We ran r2SCAN on Hg₄SSeTe₂ (space group R3m, no. 160) (at the lattice parameters of Cd₄SSeTe₂) (remark: without LO-TO splitting) and found that its highest Γ-point phonon frequency is 242 cm-1. When MgCa2F6 (space group P-31m) is calculated with r2SCAN (remark: without LO-TO splitting), the highest Γ-point phonon frequency is 438 cm-1.